crystal & space group & case & functional & remark & result & expt. \\
\hline
MnRuTe & F-43m & - & r2SCAN & - & largest atomic moment 3.70 μB; magnetisation 0.64 T; size of the spin polarisation at Fermi level 60 %; lead of parallel spins over the best other order 32 meV per magnetic atom & - \\
GeP$_{2}$Si & R3m & - & r2SCAN & - & static permittivity that screens a point charge 8.8 & - \\
Pb4Zr3TiO12 & Pm & - & r2SCAN & - & shear modulus 52 GPa; Young's modulus 138 GPa & - \\
Mg$_{3}$O$_{14}$Zn$_{11}$ & Cm & - & HSE06 & - & calculated band gap 3.1 eV & - \\
InO$_{6}$Sc$_{3}$ & R3 & - & r2SCAN & - & calculated band gap 4.6 eV & - \\
intermetallic Nd2Rh2Al & C2/c & - & r2SCAN & - & shear modulus 28 GPa; Young's modulus 76 GPa & - \\
Rb$_{3}$S$_{12}$Sc$_{8}$ & P2/m & - & r²SCAN+rVV10 & - & energy of formation -2.1 eV per atom & - \\
BaSrWO5 & Pnma & - & r2SCAN & - & net moment 0.0 μB per atom & - \\
AsHf$_{16}$IrO$_{48}$Ti$_{6}$ & Cmmm & - & r2SCAN & - & calculated band gap with spin-orbit coupling 1.06 eV & - \\
GaHgIn$_{2}$P$_{5}$Sn & P2$_{1}$ & - & DD-r²SCANH with spin-orbit coupling & - & excess of the least direct gap over the band gap by DD-r2SCANH 0.00 eV & - \\
Br$_{2}$Cl$_{2}$Na$_{2}$Pd & Cmce & - & r²SCAN+rVV10 & - & energy of formation -1.4 eV per atom & - \\
V$_{3}$W & Fm-3m & - & r2SCAN & - & shear modulus 57 GPa; Young's modulus 156 GPa & - \\
LiH2AsO4 & C2 & - & r²SCAN+D4 & - & density 2.96 g/cm³; energy above competing phases 38 meV/atom & - \\
N$_{4}$Zr$_{3}$ & Cmmm & - & r2SCAN & - & density 5.80 g/cm³; energy above competing phases 228 meV/atom; cohesive energy 6.75 eV/atom; states at Fermi level 0.20 per eV per atom & N4Zr3 (cubic (c-N4Zr3), I-43d): density = 7.15 g/cm³ \\
Sr$_{3}$Te$_{4}$Zn (112) surface & P-42$_{1}$c & - & r2SCAN & - & surface energy 0.4 J/m² & - \\
As$_{2}$Rh$_{2}$Tl & I4/mmm & - & PBEsol & - & shear modulus 27 GPa; Young's modulus 70 GPa & - \\
C11b NbSi$_{2}$ & - & - & r2SCAN & - & density 5.63 g/cm³; energy above competing phases 116 meV/atom; cohesive energy 5.68 eV/atom; states at Fermi level 0.28 per eV per atom & NbSi2 (hexagonal, P6222): density = 5.7 g/cm³ (298 K) \\
Al4Ge3O12 & P21212 & start: r²SCAN & G₀W₀@r²SCAN & - & least direct gap by G0W0 from r2SCAN 6.51 eV; excess of the least direct gap over the band gap by G0W0 from r2SCAN 0.00 eV & - \\
Na$_{8}$GdGa$_{6}$Ge$_{5}$O$_{24}$(CH$_{4}$)(BH$_{4}$) & P2 & - & r2SCAN & - & energy of formation -1.7 eV per atom & - \\
Pb3O4 & Pbam & (110) surface & r2SCAN & - & semilocal electron affinity 3.90 eV; semilocal ionisation energy 5.41 eV & - \\
As$_{2}$NiPrRh & P4/nmm & compare: mixture & PBEsol & 4f levels left out & volume in PBEsol 16.93 Å³ per atom; formation energy in PBEsol -0.939 eV per atom & - \\
C$_{6}$Hf$_{5}$Ti & C2/m & - & r2SCAN & - & shear modulus 191 GPa; Young's modulus 455 GPa & - \\
Ir$_{2}$La$_{5}$O$_{12}$ & C2/m & neutral O vacancy & r2SCAN & - & change of the net moment by a vacancy 0.00 μB & - \\
Fe$_{2}$InTc & I4/mmm & - & r2SCAN & the magnetic order is undecided & largest atomic moment 2.77 μB; magnetisation 0.87 T; size of the spin polarisation at Fermi level 14 %; lead of parallel spins over the best other order 0.0 meV per magnetic atom & - \\